First-principles data

ZrTiMo2Si4 (No. 25) was studied in PBEsol (remark: doubtful: it includes the strain energy of another functional's geometry), where its formation energy equals -0.40 eV per atom. Lu2GaAlO6 (No. 146) was studied in PBE, where its lowest optical phonon at the zone centre (negative if imaginary) equals 120.1 cm⁻¹ and its mean electronic relative permittivity equals 4.077. Within PBEsol, PtNi3Al4 (No. 123) (+0.8% biaxial strain parallel to (001)) (remark: doubtful: it includes the strain energy of another functional's geometry) is found to have an energy relative to the unstrained cell of 1.561 meV/atom. Within PBE, magnesium germanium diphosphide (MgGeP2) (No. 122) (keeping the MgSiP2 lattice) is found to have a lowest optical phonon at the zone centre (negative if imaginary) of 95.47 cm⁻¹. Within PBEsol, w-indium mononitride (uniaxially strained by -1% along [0001]) is found to have a lowest optical phonon at the zone centre (negative if imaginary) of 84.20 cm⁻¹. Within r2SCAN+D3(BJ), In2SeS (No. 164) is found to have a computed band gap of 1.06 eV. InVN2Cl2 (No. 8) was studied in r2SCAN, where its computed smallest direct gap equals 1.680 eV. Within PBE, BaZrAu4Al4 (P4mm) (at 2 GPa) is found to have a lattice constant a of 4.376 Å, a lattice constant c of 10.59 Å, a density of 9.210 g/cm³, a mean distance to the nearest neighbour of 2.677 Å, a shortest distance from Zr to its first shell of neighbours of 3.284 Å and a longest distance from Zr to its first shell of neighbours of 3.320 Å. PbZn3Se2Te2 (Cm) (+2.4% biaxial strain in the (010) plane, other dimensions held) was studied in HSE06@PBE, where its computed band gap equals 1.50 eV. Sr2PbTiO6 (No. 123) was studied in SevenNet-l3i5 (machine-learned potential), where its formation energy equals -2.34 eV per atom. AlCu (No. 227) was studied in PBE (remark: doubtful), where its density of states within about 0.4 eV of the Fermi level equals 0.344 states/eV per atom. Within MACE-MPA-0+D3(BJ) (machine-learned potential), strontium tin oxide (SrSnO3) (No. 127) (-0.75% biaxial strain parallel to (001)) is found to have an energy relative to the unstrained cell of 1.278 meV/atom and a mean in-plane stress, positive in tension of -2.065 GPa. Within MACE-MPA-0+D3(BJ) (machine-learned potential), Al3B5N8 (Amm2) (at 6 GPa) is found to have a volume of 9.5 Å³ per atom. WMoO6 (No. 4) (+2.4% biaxial strain parallel to (001)) was studied in PET-MAD-S 1.6 (machine-learned potential), where its volume equals 13.9 Å³ per atom. Within EAM (force field), Co3Pd (No. 12) is found to have a shear modulus (Hill average) of 56.43 GPa, a Young's modulus (Hill average) of 152.9 GPa, a Poisson's ratio (Hill average) of 0.354, a longitudinal speed of sound in a polycrystal of 5.111 km/s, a transverse speed of sound in a polycrystal of 2.427 km/s and an elastic Debye temperature of 352.4 K. Within PBE, Sc2Mo4Al3C3 (No. 63) (-1.6% biaxial strain parallel to (001)) is found to have a computed band gap of 0.00 eV.